DFT results

rev-vdW-DF2 predicts that ScInN2 (P4/mmm) (remark: doubtful: it includes the strain energy of another functional's geometry) has an energy of mixing from ScN and InN in the Fm-3m structure of 75.39 meV/atom.